Calculated properties

MACE-MPA-0 (machine-learned potential) gives Mo incorporated on the Cr sublattice in CrRu3 in P-6m2 (1 in 9) a substitution energy of -0.12 eV.
DFT (PBEsol) gives Sn incorporated on the Ti sublattice in NTi2Zr in Cmmm (1 in 18) a substitution energy of 1.86 eV.
MACE-MPA-0 (machine-learned potential) predicts that Si incorporated on the Sb sublattice (site 4 of 4) in ordered In0.75Al0.25Sb in R3m (1 in 16) has a substitution energy of 0.97 eV.
MACE-MPA-0 (machine-learned potential) gives O incorporated on the C sublattice in B2C2HfSr in P-3m1 (1 in 8) a substitution energy of -0.79 eV.
r²SCAN+D3(BJ) gives Br substituting for Se (next to 3 Zr) in Zr2TiSe3Te3 in Cm (1 in 9) a substitution energy of -0.24 eV.
r²SCAN+D3(BJ)-ATM gives As incorporated on the Se sublattice in Ga2SeTe2 in Cc (1 in 6) a substitution energy of 1.52 eV.
DFT (PBEsol) gives Te incorporated on the P sublattice in B2NP in Pmc21 (1 in 16) (remark: doubtful: the cell isn't fully relaxed) a substitution energy of 5.40 eV.
r²SCAN+SOC predicts that Ca incorporated on the Mg sublattice in MgOY3 in R-3m (1 in 7) (remark: doubtful: it includes the strain energy of another functional's geometry) has a substitution energy of 1.89 eV.
MACE-MPA-0 (machine-learned potential) predicts that Sn incorporated on the In sublattice in CInNb2 MAX phase (1 in 8) has a substitution energy of 0.08 eV.
r²SCAN+SOC predicts that N substituting for C (site 2 of 2) in TiMoC in R3m (1 in 8) (remark: doubtful: it includes the strain energy of another functional's geometry) has a substitution energy of -1.27 eV.
PET-OMAD-S (machine-learned potential) gives Si incorporated on the Ga sublattice in AsGaIn2P2 in I-4m2 (1 in 5) a substitution energy of 0.58 eV.
GAM gives Pb substituting for Ag in Ag3VS3Se in R3m (1 in 12) (remark: doubtful: it includes the strain energy of another functional's geometry) a substitution energy of -0.38 eV.
DFT (PBEsol) gives Pt substituting for Ir in Cs3IrO4 in I4/mmm (1 in 4) (remark: doubtful) a substitution energy of 1.12 eV.
DFT (PBEsol) gives P incorporated on the Ga sublattice in SC16 AsGa in Pa-3 (1 in 16) a substitution energy of 1.23 eV.
DFT (PBEsol) gives In incorporated on the Cu sublattice (site 1 of 2) in kesterite Cu2GeTe4Zn (1 in 10) a substitution energy of 0.48 eV.
SevenNet-l3i5 (machine-learned potential) predicts that Sb incorporated on the Ge sublattice in GeH2K3NO3 in P-1 (1 in 4) has a substitution energy of 2.00 eV.
DFT (r2SCAN) gives Mg substituting for Zr in c-Zr3N4 in I-43d (1 in 12) (remark: doubtful) a substitution energy of 4.66 eV.
rev-vdW-DF2 gives As substituting for S (site 7 of 7) in W3SnS7Se in P3m1 (1 in 21) (remark: doubtful: it includes the strain energy of another functional's geometry) a substitution energy of 2.07 eV.
TM predicts that As incorporated on the Se sublattice (site 1 of 2) in BPSe4 in P222 (1 in 32) (remark: doubtful: it includes the strain energy of another functional's geometry) has a substitution energy of 0.96 eV.
hybrid DFT (HSE06) gives Cd incorporated on the Ca sublattice in CaGe2O5 in Pbam (1 in 4) a substitution energy of 4.62 eV.
r²SCAN+D3(BJ) gives P incorporated on the S sublattice (site 3 of 5) in NbS5Te3W3 in P3m1 (1 in 15) a substitution energy of 1.39 eV.
r²SCAN+D3(BJ) predicts that Pb incorporated on the In sublattice in Ga5InS6 in P3m1 (1 in 4) has a substitution energy of 1.99 eV.
hybrid DFT (HSE06) predicts that In substituting for Ga (next to 2 As, 1 P and 1 Sb) in Ga6PAs3Sb2 in C2 (1 in 24) has a substitution energy of 0.27 eV.
DFT (r2SCAN) predicts that Cl substituting for P in Rh4SiP in R-3m (1 in 4) has a substitution energy of 4.48 eV.
DFT (r2SCAN) predicts that I incorporated on the Se sublattice (site 1 of 2) in Ge3Se4TeY8 in R-3m (1 in 8) has a substitution energy of 2.82 eV.
DFT (PBEsol) gives Cd incorporated on the Bi sublattice in Bi2Fe in I4/mcm (1 in 16) a substitution energy of -0.20 eV.
DFT (r2SCAN) predicts that Nb incorporated on the Ta sublattice in MnTa3 in Pm-3n (1 in 24) has a substitution energy of 0.04 eV.
N12 gives Zn substituting for Ni (next to 4 Al and 8 Ni) in ZrNi6Al in P4/mmm (1 in 24) a substitution energy of -0.25 eV.
r²SCAN+D3(BJ)-ATM predicts that Sn incorporated on the Al sublattice (site 3 of 3) in Al4Au3Ca2Mg in C222 (1 in 12) has a substitution energy of -0.29 eV.
r²SCAN+rVV10 gives As incorporated on the S sublattice (site 2 of 3) in ordered CdS0.75Te0.25 in R3m (1 in 12) a substitution energy of 2.16 eV.
PET-OMat-S (machine-learned potential) gives Ni incorporated on the Cu sublattice in CoCuSn4 in P4/mmm (1 in 4) a substitution energy of -0.58 eV.
DFT (r2SCAN) gives Br incorporated on the Se sublattice in Pd3Se2 in R3 (1 in 14) a substitution energy of 0.84 eV.